Calculated properties

Calculations on the La-Pt-Ga compound La₂Pt₁₂Ga₇ (space group No. 174) with r²SCAN yield an atomic volume of 17.1 Å^3/atom.
With r²SCAN, we obtain for KNa₃RuO₅ (potassium sodium ruthenium oxide) (space group No. 12) an atomic volume of 14.4 Å^3/atom.